DFT (PBEsol) gives an atomically thin sheet of Hf$_2$ZrS$_6$ an E$_{vac}$ − E$_{CBM}$ of 5.27 eV.